{"compound": "the aqueous equilibrium [Sn(H2O)6]⁴⁺ ⇌ [Sn(OH)(H2O)5]³⁺ + H⁺", "method": "ωB97M-V/SMD//B3LYP-D4 with 12 explicit outer waters plus a DLPNO-CCSD(T) correction found without them", "remark": "the same calculation in ωB97M-V/SMD missed its lab check; the method's mean absolute error on like measurements is 1.9 log units", "acid dissociation constant (pKa) at 25 °C": -7.1}
{"compound": "aqueous-phase deprotonation step [Ti(C2O4)(OH)2(H2O)2] → [Ti(C2O4)(OH)3(H2O)]⁻ + H⁺", "system": "ligand, in any protonation state: oxalate", "method": "ωB97M-V/SMD//B3LYP-D4 with 12 explicit outer waters", "remark": "this method missed its lab check; the method's mean absolute error on like measurements is 1.6 log units", "acid dissociation constant (pKa) at 25 °C": 2.9, "ΔG°_rxn(25 °C) [kJ/mol]": 16.7}
{"compound": "conversion of aqueous [Bi(H2PO4)(H2O)7]²⁺ to [Bi(H2PO4)(OH)(H2O)4]⁺ and H⁺ accompanied by loss of 2 H2O molecules", "system": "ligand, in any protonation state: phosphate", "method": "ωB97M-V/SMD//B3LYP-D4 with 12 explicit outer waters", "remark": "this method missed its lab check; the method's mean absolute error on like measurements is 1.6 log units", "acid dissociation constant (pKa) at 25 °C": 3.2, "ΔG°_rxn(25 °C) [kJ/mol]": 18.4}
{"compound": "solution-phase equilibrium [Cu(H2PO4)(H2O)5]⁺ ⇄ [Cu(HPO4)(H2O)4] + H⁺ + H2O (solvent: water)", "system": "ligand, in any protonation state: phosphate", "method": "PBE0-D3(BJ)/SMD//B3LYP-D4 with no outer waters and a literature proton hydration energy", "remark": "the same calculation in ωB97M-V/SMD missed its lab check; the method's mean absolute error on like measurements is 4.1 log units", "acid dissociation constant (pKa) at 25 °C": 3.0}
{"compound": "aqueous equilibrium [Si(C2H3O2)(OH)4]⁻ ⇌ [SiO2(C2H3O2)(OH)]²⁻ + H2O + H⁺", "system": "ligand, in any protonation state: acetate", "method": "r2SCAN-D4/SMD//B3LYP-D4 with 12 explicit outer waters", "remark": "the same calculation in ωB97M-V/SMD missed its lab check; the method's mean absolute error on like measurements is 2.6 log units", "acid dissociation constant (pKa) at 25 °C": 7.7}
{"compound": "the aqueous equilibrium [Hf(OH)4(H2O)2] ⇌ [Hf(OH)5(H2O)]⁻ + H⁺", "method": "PBE0-D3(BJ)/SMD//B3LYP-D4 with 12 explicit outer waters", "remark": "the same calculation in ωB97M-V/SMD missed its lab check; the method's mean absolute error on like measurements is 2.2 log units", "acid dissociation constant (pKa) at 25 °C": 6.7}
{"compound": "aqueous-phase deprotonation step [Nb(C6H6O7)(OH)3] → [Nb(C6H5O7)(OH)3]⁻ + H⁺", "system": "ligand, in any protonation state: citrate", "method": "ωB97M-V/SMD//B3LYP-D4 with 12 explicit outer waters", "remark": "this method missed its lab check; the method's mean absolute error on like measurements is 1.6 log units", "acid dissociation constant (pKa) at 25 °C": -0.5, "ΔG°_rxn(25 °C) [kJ/mol]": -3.0}
{"compound": "deprotonation of C5H12NO2S⁺ to C5H11NO2S and H⁺ in aqueous solution", "system": "ligand, in any protonation state: L-methioninate", "method": "ωB97M-V/C-PCM//B3LYP-D4 with no outer waters and a literature proton hydration energy", "remark": "the same calculation in ωB97M-V/SMD missed its lab check", "acid dissociation constant (pKa) at 25 °C": 1.7}
{"compound": "dissociation of [VO(O2)2(H2O)]⁻ into [VO(O2)2(OH)]²⁻ and H⁺ in water", "system": "ligand, in any protonation state: peroxide", "method": "ωB97M-V/SMD//B3LYP-D4 with 12 explicit outer waters", "remark": "this method missed its lab check; the method's mean absolute error on like measurements is 1.6 log units", "acid dissociation constant (pKa) at 25 °C": 8.9, "ΔG°_rxn(25 °C) [kJ/mol]": 50.5}
{"compound": "solution-phase equilibrium [Ge(OH)3(H2O)2]⁺ ⇄ [Ge(OH)4] + H⁺ + H2O (solvent: water)", "method": "r2SCAN-D4/SMD//B3LYP-D4 with no outer waters and a literature proton hydration energy", "remark": "the same calculation in ωB97M-V/SMD missed its lab check; the method's mean absolute error on like measurements is 4.0 log units", "acid dissociation constant (pKa) at 25 °C": -8.9}
{"compound": "aqueous-phase deprotonation step [CrO2(O2)(H2O)] → [CrO2(O2)(OH)]⁻ + H⁺", "system": "ligand, in any protonation state: peroxide", "method": "ωB97M-V/C-PCM//B3LYP-D4 with no outer waters and a literature proton hydration energy", "remark": "the same calculation in ωB97M-V/SMD missed its lab check", "acid dissociation constant (pKa) at 25 °C": -5.3}
{"compound": "dissociation of [MoO3(H3SiO4)]⁻ into [MoO3(H2SiO4)]²⁻ and H⁺ in water", "system": "ligand, in any protonation state: silicate", "method": "ωB97M-V/SMD//B3LYP-D4 with no outer waters and a literature proton hydration energy", "remark": "this method missed its lab check; the method's mean absolute error on like measurements is 4.1 log units", "acid dissociation constant (pKa) at 25 °C": 13.1, "ΔG°_rxn(25 °C) [kJ/mol]": 74.6}
{"compound": "deprotonation of C6H6NO2⁺ to C6H5NO2 and H⁺ in aqueous solution", "system": "ligand, in any protonation state: picolinate", "method": "ωB97M-V/SMD//B3LYP-D4 with 12 explicit outer waters", "remark": "the method's mean absolute error on like measurements is 1.1 log units", "acid dissociation constant (pKa) at 25 °C": 0.9, "ΔG°_rxn(25 °C) [kJ/mol]": 5.0}
{"compound": "dissociation of [VO2(OH)2]⁻ into [VO3(OH)]²⁻ and H⁺ in water", "method": "ωB97M-V/C-PCM//B3LYP-D4 with no outer waters and a literature proton hydration energy", "remark": "the same calculation in ωB97M-V/SMD missed its lab check", "acid dissociation constant (pKa) at 25 °C": 20.5}
{"compound": "reaction [Al(C5H7O2)(H2O)4]²⁺ ⇌ [Al(C5H7O2)(OH)(H2O)3]⁺ + H⁺ in aqueous solution", "system": "ligand, in any protonation state: acetylacetonate", "method": "ωB97M-V/SMD//B3LYP-D4 with 12 explicit outer waters plus a DLPNO-CCSD(T) correction found without them", "remark": "the same calculation in ωB97M-V/SMD missed its lab check; the method's mean absolute error on like measurements is 1.9 log units", "acid dissociation constant (pKa) at 25 °C": 7.9}
{"compound": "aqueous-phase deprotonation step [Si(C3H3O4)(OH)3] → [Si(C3H2O4)(OH)3]⁻ + H⁺", "system": "ligand, in any protonation state: malonate", "method": "r2SCAN-D4/SMD//B3LYP-D4 with no outer waters and a literature proton hydration energy", "remark": "the same calculation in ωB97M-V/SMD missed its lab check; the method's mean absolute error on like measurements is 4.0 log units", "acid dissociation constant (pKa) at 25 °C": 2.9}